At the GGA-PBEsol level, the Hg-Ta-Pd compound HgTaPd (P4/nmm) shows a ρ$_{calc}$ of 15.28 g cm⁻³, a mean nearest-neighbour distance of 2.820 Å, a cell length a of 2.869 Å, a c-axis lattice parameter of 12.88 Å and an average distance from the Ta site to its 14 nearest neighbors of 3.043 Å.

At the r²SCAN level, Y$_{2}$AgHgGa$_{4}$Al$_{2}$ (C222) shows a ρ$_{calc}$ of 7.019 g cm⁻³, a mean nearest-neighbour distance of 2.632 Å, a cell length a of 5.917 Å, a b of 11.06 Å, a c-axis lattice parameter of 5.920 Å and an average distance from Ag to its 8 nearest neighbors of 2.766 Å.

At the r²SCAN level, MgRuNi2C (P4/mmm) shows a ρ$_{calc}$ of 7.341 g cm⁻³, a mean nearest-neighbour distance of 2.078 Å, a cell length a of 3.807 Å, a c-axis lattice parameter of 3.976 Å and an average distance from the Ru site to its 2 nearest neighbors of 1.988 Å.

At the r²SCAN level, Pb$_{5}$ZnSe$_{2}$Te$_{4}$ (P3m1) shows a ρ$_{calc}$ of 6.094 g cm⁻³, a mean nearest-neighbour distance of 2.890 Å, a cell length a of 4.352 Å, a c-axis lattice parameter of 29.39 Å and an average distance from the Pb site to its 4 nearest neighbors of 3.124 Å.

According to GGA-PBEsol, indium aluminum nitride (InAl$_{2}$N$_{3}$) (I-4m2) has a ρ$_{calc}$ of 4.872 g cm⁻³, a mean nearest-neighbour distance of 1.947 Å, a cell length a of 3.233 Å, a c-axis lattice parameter of 13.74 Å and an average distance from the Al site to its 4 nearest neighbors of 1.914 Å.

According to r²SCAN, TaP (R3m) has a ρ$_{calc}$ of 11.04 g cm⁻³, a mean nearest-neighbour distance of 2.524 Å, a cell length a of 3.362 Å, a c-axis lattice parameter of 19.54 Å and an average distance from the Ta site to its 6 nearest neighbors of 2.534 Å. Experimentally, TaP (NbAs type, I41md) has a density of 10.9 g/cm³.

According to r²SCAN, AuGeTaO$_{5}$ (C2/c) has a ρ$_{calc}$ of 7.988 g cm⁻³, a mean nearest-neighbour distance of 1.862 Å, a cell length a of 7.360 Å, a b of 8.814 Å, a c-axis lattice parameter of 7.690 Å and a lattice parameter β (conventional cell) of 117.8 deg.

At the r²SCAN level, Cs2K2Na3LiTe4 (Fmm2) shows a ρ$_{calc}$ of 3.470 g cm⁻³, a mean nearest-neighbour distance of 3.275 Å, a cell length a of 10.32 Å, a b of 10.34 Å, a c-axis lattice parameter of 16.68 Å and an average distance from Na to its 4 nearest neighbors of 3.115 Å.

According to r²SCAN, KRb2BiF6 (R3) has a ρ$_{calc}$ of 4.093 g cm⁻³, a mean nearest-neighbour distance of 2.402 Å, a cell length a of 6.689 Å, a c-axis lattice parameter of 16.74 Å, an average distance from Rb to its 6 nearest neighbors of 2.805 Å and an average distance from K to its 6 nearest neighbors of 2.676 Å.

According to GGA-PBEsol, copper(I) nitrate (R-3c) has a ρ$_{calc}$ of 4.269 g cm⁻³, a mean nearest-neighbour distance of 1.449 Å, a cell length a of 4.664 Å, a c-axis lattice parameter of 15.55 Å and an average distance from the Cu site to its 6 nearest neighbors of 2.147 Å.

At the GGA-PBEsol level, ZnCd$_{3}$SSe$_{2}$Te (P1) shows a ρ$_{calc}$ of 5.531 g cm⁻³, a mean nearest-neighbour distance of 2.482 Å, a cell length a of 6.009 Å, a b of 6.016 Å, a c-axis lattice parameter of 7.316 Å and an average distance from Zn to its 4 nearest neighbors of 2.467 Å.

At the HSE06+D3 level, CdPSeO$_{2}$ (C2/m) shows a ρ$_{calc}$ of 4.480 g cm⁻³, a mean nearest-neighbour distance of 1.841 Å, a cell length a of 5.956 Å, a b of 9.507 Å, a c-axis lattice parameter of 6.663 Å and a lattice parameter β (conventional cell) of 91.47 deg.

According to r²SCAN, GeSi$_{4}$C$_{5}$ (I-4) has a ρ$_{calc}$ of 3.828 g cm⁻³, a mean nearest-neighbour distance of 1.893 Å, a cell length a of 6.952 Å, a c-axis lattice parameter of 4.399 Å and an average distance from the Ge site to its 4 nearest neighbors of 1.974 Å.

According to r²SCAN, Mn$_{6}$Se$_{4}$TeS (Cm) has a ρ$_{calc}$ of 4.234 g cm⁻³, a mean nearest-neighbour distance of 2.537 Å, a cell length a of 21.82 Å, a b of 4.207 Å, a c-axis lattice parameter of 7.291 Å and a lattice parameter β (conventional cell) of 109.4 deg.

At the GGA-PBEsol level, Hf2VCN2 (Imm2) (remark: not the ground state; doubtful) shows a ρ$_{calc}$ of 11.49 g cm⁻³, a mean nearest-neighbour distance of 2.157 Å, a cell length a of 3.122 Å, a b of 4.437 Å, a c-axis lattice parameter of 9.347 Å and an average distance from the V site to its 6 nearest neighbors of 2.190 Å.

At the r²SCAN level, scandium gallium nitride (Sc$_{6}$GaN$_{7}$) (R-3) shows a ρ$_{calc}$ of 4.662 g cm⁻³, a mean nearest-neighbour distance of 2.221 Å, a cell length a of 8.354 Å, a c-axis lattice parameter of 7.736 Å and an average distance from the Ga site to its 6 nearest neighbors of 2.220 Å.